1. Sc3InS6 (R3): PET-OMat-S (machine-learned potential) elastic tensor component C44 33.18 GPa, ν_VRH 0.327, longitudinal acoustic velocity (polycrystalline average) 5.909 km s⁻¹, aggregate shear-wave velocity VS 2.995 km s⁻¹, ΘD (elastic) 358.2 K
2. HfNiAuSi2 (I-4m2): PET-OMat-S (machine-learned potential) elastic tensor component C44 51.68 GPa, maximum zone-centre phonon frequency ω_max of the modelled cell 528.6 1/cm, ν_VRH 0.376, longitudinal acoustic velocity (polycrystalline average) 4.466 km s⁻¹, aggregate shear-wave velocity VS 1.993 km s⁻¹, ΘD (elastic) 269.9 K
3. TiPtCuAu (I-4m2): SevenNet-l3i5 (machine-learned potential) elastic tensor component C44 42.90 GPa, maximum zone-centre phonon frequency ω_max of the modelled cell 174.5 1/cm, ν_VRH 0.406
4. Ru2Co2Cu2AlGa (P4mm), 1 + 1 superlattice: DFT (r2SCAN) (remark: doubtful) elastic tensor component C44 140.4 GPa, ν_VRH 0.319